compound	symmetry	system	method	remark	result
RbSO2F (rubidium fluorosulfite)	P21/m	H incorporated on the O sublattice (H_O), x_H = 25%	DFT-r2SCAN	doubtful	net spin magnetic moment per cell 0.200 μ_B; max. atomic spin moment m_s 0.083 μ_B
CdZnIn4O8	I-4m2	N incorporated on the O sublattice (N_O) (next to 3 In and 1 Zn), 1 in every 16 substituted	DFT-PBE	-	net spin magnetic moment per cell 0.999 μ_B; max. atomic spin moment m_s 0.427 μ_B
MgZnW2O8	P2	neutral W vacancy (V_W) (site 1 of 2), periodic cell with 24 atoms	DFT-PBE	doubtful: the moment doesn't fit the electron count, so bands are partly filled on this k-mesh	net spin magnetic moment per cell 3.454 μ_B; max. atomic spin moment m_s 0.917 μ_B
AlCu2InO4	P-3m1	neutral Cu vacancy, 32-atom cell	DFT-PBE	doubtful	net spin magnetic moment per cell 1 μ_B
awaruite (Ni3Fe)	-	Cu incorporated on the Fe sublattice (Cu_Fe), 1 in every 8 substituted	DFT-PBE	doubtful	net spin magnetic moment per cell 34.54 μ_B
delafossite LaCuO2	-	N incorporated on the O sublattice (N_O), 1 in every 16 substituted	DFT-PBE	-	net spin magnetic moment per cell 1 μ_B; max. atomic spin moment m_s 0.303 μ_B
MnZrO3	R3c	In incorporated on the Mn sublattice (In_Mn), 1 in every 8 substituted	DFT-r2SCAN	-	net spin magnetic moment per cell 4 μ_B; max. atomic spin moment m_s 4.480 μ_B
Zn6S5Se	P3m1	B substituting for Zn (site 2 of 6), 1 in 18	DFT-PBE	doubtful	net spin magnetic moment per cell 0.375 μ_B; max. atomic spin moment m_s 0.028 μ_B